DFT results

Calculations on the initial uptake of tricarbonyl(trimethylenemethane)ruthenium after the inhibitor aniline (100 Pa; a layer with a one-molecule gap in each cell wherever it stays) on pristine Ru(0001) against a methylated amorphous SiO₂ model of SiOCH bearing 2.8 Si-CH₃ and 1.4 OH groups per nm² (precursor pressure of 10 Pa) with transition-state theory on optB88-vdW//r²SCAN+rVV10 (no better than guessing on published processes) (remark: r2SCAN+rVV10 missed its lab check on sticking probabilities; first steps on ideal surfaces, not a film's selectivity; one patch of a glass that a learned potential made; the limits are for a further step that takes 1 s or no time; the slab may have a lower form; this approach missed its lab check on selectivity; uptake on Ru(0001) may be too high; uptake on SiOCH is rough) yield a lower limit of log10 of the uptake-rate ratio Ru(0001)/SiOCH at 250 °C of 7.5, a lower limit of log10 of the uptake-rate ratio Ru(0001)/SiOCH at 350 °C of 7.0, an upper limit of the common logarithm of the uptake rate on Ru(0001) divided by that on SiOCH, 250 °C of 9.1 and an upper limit of the common logarithm of the uptake rate on Ru(0001) divided by that on SiOCH, 350 °C of 10.5.